Calculated properties

P2WO6 (Cmce, no. 64) by LDA => ΔE_f -2.0 eV per atom
Pb5C4Ge (R3m, no. 160) by PET-MAD-S 1.6 (machine-learned potential) => ΔE_f 1.3 eV per atom
Ba2TiSnO6 (Pmm2, no. 25) by revTPSS (remark: doubtful: it includes the strain energy of another functional's geometry) => ΔE_f -2.7 eV per atom
CaTaNb2O6 (Amm2, no. 38) by LDA => ΔE_f -2.7 eV per atom
ZrTaC2 (P2/m, no. 10) by LDA => ΔE_f -0.9 eV per atom
CaSrAl7Ge (P4mm, no. 99) by PBE => ΔE_f -0.2 eV per atom
MgCoC (P6222) by PBE => ΔE_f 0.3 eV per atom
Cs3AgO (P63/mmc, no. 194) by MACE-MPA-0+D3(BJ) (machine-learned potential) => ΔE_f -0.7 eV per atom
skippenite (Bi2Se2Te) (R-3m) by LDA => ΔE_f -0.3 eV per atom; vs expt.: formation enthalpy -128 kJ/mol
Au2CuSn3 (C2/m, no. 12) by PBE => ΔE_f -0.1 eV per atom
Ga3AlN4 (Cm, no. 8) by r²SCAN+D3(BJ) (remark: doubtful: it includes the strain energy of another functional's geometry) => ΔE_f -0.9 eV per atom
Mg14MoGa (Amm2, no. 38) by PW91 (remark: doubtful: it includes the strain energy of another functional's geometry) => ΔE_f 0.1 eV per atom